{"formula": "rhombohedral hafnium tantalum niobium carbide HfTa2NbC3", "sg": "R3m", "xc": "BEEF-vdW", "remark": "doubtful: it includes the strain energy of another functional's geometry", "formation energy from the elements [eV atom⁻¹]": -0.59}
{"formula": "rhombohedral zirconium chromium selenide Zr3CrSe6", "sg": "R-3", "xc": "revTPSS", "remark": "doubtful: it includes the strain energy of another functional's geometry", "formation energy from the elements [eV atom⁻¹]": -1.24}
{"formula": "tetragonal Hf-Al compound Hf2Al", "sg": "I4/mmm", "xc": "DFT (r2SCAN)", "formation energy from the elements [eV atom⁻¹]": -0.28}
{"formula": "monoclinic La-Au-Cu compound La2Au2Cu", "sg": "C2/m", "xc": "r²SCAN+SOC", "remark": "doubtful: it includes the strain energy of another functional's geometry", "formation energy from the elements [eV atom⁻¹]": -0.72}
{"formula": "rhombohedral platinum nickel germanide Pt2NiGe3", "sg": "R3m", "xc": "DFT-PBEsol", "formation energy from the elements [eV atom⁻¹]": -0.28}
{"formula": "orthorhombic hafnium tin oxide HfSnO4", "sg": "Pnc2", "xc": "DFT-PBEsol", "formation energy from the elements [eV atom⁻¹]": -2.69}
{"formula": "orthorhombic Ta-W-Pb compound TaW2Pb", "sg": "Ama2", "xc": "SCAN", "remark": "doubtful: it includes the strain energy of another functional's geometry", "formation energy from the elements [eV atom⁻¹]": 0.59}
{"formula": "monoclinic RbKGe2H6", "sg": "Pm", "xc": "DFT (r2SCAN)", "formation energy from the elements [eV atom⁻¹]": -0.18}
{"formula": "tetragonal yttrium nickel thallium germanide Y2Ni3TlGe4", "sg": "P-4m2", "xc": "AM05", "remark": "doubtful: it includes the strain energy of another functional's geometry", "formation energy from the elements [eV atom⁻¹]": -0.55}
{"formula": "tetragonal Mn-Fe-Al compound Mn3FeAl4", "sg": "P4/mmm", "xc": "DFT (r2SCAN)", "remark": "doubtful: it includes the strain energy of another functional's geometry", "formation energy from the elements [eV atom⁻¹]": -0.22}
{"formula": "rhombohedral CaAgTeI", "sg": "R-3m", "xc": "PET-MAD-S 1.6+D3(BJ) (machine-learned potential)", "formation energy from the elements [eV atom⁻¹]": -1.30}
{"formula": "RbPbCl3", "sg": "R-3c", "xc": "MACE-MPA-0 (machine-learned potential)", "formation energy from the elements [eV atom⁻¹]": -1.62}